According to r²SCAN, Al1 Ge1 P1 [P3m1, #156] (remark: without LO-TO splitting) has a highest Γ-point phonon frequency of 440 cm-1.
According to GGA-PBEsol, Mo4 Pt1 [R-3m, #166] (remark: without LO-TO splitting) has a highest Γ-point phonon frequency of 242 cm-1.
At the GGA-PBEsol level, Al1 Cu2 Hf1 [Fm-3m, #225] (at the lattice parameters of TiCu2Al) (remark: without LO-TO splitting) shows a highest Γ-point phonon frequency of 310 cm-1.
At the LDA level, CdGa2O4 (cadmium gallate) [P-42m, #111] (remark: without LO-TO splitting) shows a highest Γ-point phonon frequency of 716 cm-1.